PET-OMAD-S (machine-learned potential) run on tetragonal Mo3W4 in I4/mmm finished: V/N = 15.5 Å^3/atom
PBE run on CdZnTe2 in Cm, (010) surface, 6.6 Å film (remark: doubtful: it includes the strain energy of another functional's geometry) finished: E_surf = 0.23 J m-2
GFN1-xTB (tight binding) run on trigonal CSi3 in P3m1 finished: DOS near EF (about ±0.4 eV) = 0.181 states/eV per atom
PBE+D3(BJ) run on cubic GeO2 in Pa-3, neutral Ge vacancy (VGe), supercell of 24 atoms finished: calculated widest band gap in the vicinity of the Fermi level = 0.921 eV, calculated HOMO-LUMO energy gap ΔEHL = 0.000 eV; vs lab value: undoped GeO2 (rutile, P42/mnm): band gap 4.68 eV
PET-MAD-S 1.6 (machine-learned potential) run on L1₁-ordered CuPt, neutral Pt antisite on the Cu site (PtCu), 32-atom supercell, Pt-rich conditions finished: formation energy E_f = -0.03 eV
PBE+D3 run on (10-10)-oriented hcp Zn surface in P63/mmc, 11.4 Å slab finished: WF = 4.16 eV; vs lab value: Zn (P63/mmc): work function 4.26 eV
PET-OMat-S (machine-learned potential) run on cubic Au4Ge3Sc4Sn in P-43m finished: formation energy per atom = -0.71 eV/atom
LDA run on rhombohedral I3Y in R-3 finished: calculated bandgap = 2.37 eV
PBE run on (100)-oriented tetragonal Ni2Sc2Sn surface in P4/mbm, 10.7 Å slab finished: E_surf = 1.38 J m-2
PBE run on La2AuZn in P4/mmm, (110) surface, 8.0 Å film finished: E_surf = 0.79 J m-2
PBE+D3(BJ) run on monoclinic MoSeTe in Cm, two-dimensional (2D) nanosheet, thickness of 3 layers (remark: doubtful) finished: EA = 3.84 eV
PBEsol run on (11-20)-oriented trigonal AlAs2Ga2P surface in P3m1, 4.0 Å slab finished: E_surf = 0.64 J m-2
PBEsol run on α-Ta2C in P-3m1 finished: a = 3.096 Å, length of lattice vector c = 4.926 Å; vs lab value: a = 3.097, c = 4.94 Å
PBE run on rhombohedral Ni in R-3m, neutral Ni vacancy (VNi), +1.6% biaxial strain in the (111) plane, 27-atom supercell finished: average outward relaxation of the first-neighbor shell around the defect = -0.024 Å, greatest distance moved by any host atom = 0.028 Å
PBE+D3(BJ) run on vacancy-ordered double perovskite Cl6Cs2Te finished: conduction-band effective mass = 0.65 m_0
PBEsol run on SSb2Te2, two-dimensional (2D) nanosheet finished: a = 4.114 Å, unit-cell parameter b = 7.125 Å, ⟨dNN⟩ = 2.876 Å, geometric thickness (center to center of the outermost atoms) = 7.090 Å, average distance from S to its 3 nearest neighbors = 2.685 Å
PBE+D3(BJ) run on BiSbTe3 in R3m, sheet, 2 layers (remark: doubtful) finished: ionization potential = 4.76 eV
r2SCAN run on trigonal ordered MoSe0.5Te1.5 in P3m1, Bi dopant on a Te site (BiTe) (site 2 of 3), doped with 16.7% bismuth (remark: doubtful) finished: total spin moment ms of the cell = 0.164 μB, highest spin magnetic moment among all atomic sites = 0.124 μB
BLYP run on V2MnFe in P4/mmm, (110) surface, 8.0 Å film finished: DOS near EF (about ±0.2 eV) = 0.879 states/eV per atom, electron spin polarization in an energy window around EF = -13.36 %, highest spin magnetic moment among all atomic sites = 0.600 μB
r2SCAN run on GeSiO4 in C2, neutral Si vacancy, 36-atom cell finished: average outward relaxation of the first-neighbor shell around the defect = -0.143 Å, greatest distance moved by any host atom = 0.859 Å
PBE+D3(BJ) run on monoclinic HfS2Se2Sn in Pm, two-dimensional (2D) nanosheet, 1 monolayer finished: formation energy per atom = -0.85 eV/atom
PBE run on FeSe, As dopant on a Se site (AsSe) in a sheet, doped with 25% arsenic (remark: doubtful) finished: WF = 4.42 eV
LAK run on cubic AgLi3 in Fm-3m, neutral Ag vacancy (VAg), 32-atom supercell, Li-rich conditions (remark: doubtful: it includes the strain energy of another functional's geometry) finished: formation energy E_f = 0.45 eV
PW91 run on (101)-oriented tetragonal Hf2N2O surface in I4/mmm, 11.2 Å slab finished: calculated min. direct gap = 2.717 eV